Calculated properties

[r2SCAN meta-GGA] As substituting for Si at the Σ5 (210)[001] symmetric tilt grain boundary in diamond-cubic Si, substituting for Si on the boundary plane, charge 0, one solute atom per 0.99 nm² (remark: not checked against measurements; a carrier is delocalized, so it depends on the cell's size): segregation energy ΔE_seg from a bulk Si substitutional site (negative if bound) = -0.07 eV